Computed values

compound	space group	case	functional	remark	result
Nb5V	C2/m	(100) surface, 9.7 Å thin film	hybrid DFT (HSE06)	doubtful: it includes the strain energy of another functional's geometry	surface energy 2.19 J/m2
Zr2TiNbN4	P-6m2	(11-20) surface, 7.6 Å film	r²SCAN+rVV10	-	work function 3.95 eV